Computed values

Task: estimate the r2SCAN-D4//ωB97X-D3(BJ) result for the dipolar dissociation (DD) channel e + MnO2Cl → O⁻ + [MnOCl]⁺ + e (gas phase, rearranged cation) (remark: not checked against measurements; a ground state's spin is unsure).
Answer: thermochemical threshold energy at 0 K 13.36 eV

Q: What does r2SCAN-D4//ωB97X-D3(BJ) give for the gas-phase dissociative ionization e⁻ + GaCl2(NEtMe) → GaCl2 + NEtMe⁺ (rearranged) + 2 e⁻ (remark: not checked against measurements)?
A: The thermochemical threshold energy at 0 K is 8.24 eV.

Q: What does r2SCAN-D4//ωB97X-D3(BJ) give for the reaction Bi(SiH3)(g) + e⁻ → Bi⁺(g) + SiH3⁻(g) + e⁻ (remark: not checked against measurements; an atom's spin-orbit lowering may be too small)?
A: The thermochemical threshold energy at 0 K is 8.15 eV.

Q: What does B2GP-PLYP-D3(BJ)//ωB97X-D3(BJ) give for the gas-phase ion-pair formation e⁻ + HfFCl → HfCl⁺ + F⁻ + e⁻ (remark: not checked against measurements)?
A: The thermochemical threshold energy at 0 K is 10.46 eV.